DFT results

compound; case; theory; remark; result
reaction Ru(acac)2(CO)2* → Ru(acac)(CO)2* + acac* on Ru(0001); acac: acetylacetonate; optB88-vdW//rev-vdW-DF2; this method puts whole depositions too far uphill; reaction energy E_rxn, non-interacting separate adsorbates -1.52 eV
Mo(110) at a terrace loading of 5.4 Cl/nm²; etch step *MoO2 + *Cl → MoO2Cl(g) (the Mo is an adatom, and takes Cl from the terrace), 1.12 nm² cell; r2SCAN+rVV10; "not checked against measurements; the initial surface has a lower form; the product is barely a minimum"; energy of reaction to the adsorbed products, desorption energy not included 0.05 eV